Computed values

monoclinic Li₂IrO₃ [C2/m, monoclinic] by GGA-PBEsol => formation energy -1.1 eV/atom
alpha-TiO by RPBE (remark: doubtful: it includes the strain energy of another functional's geometry) => formation energy -2.3 eV/atom; vs experiment: formation enthalpy -519.61 kJ/mol (s-A (low-temperature), 298 K)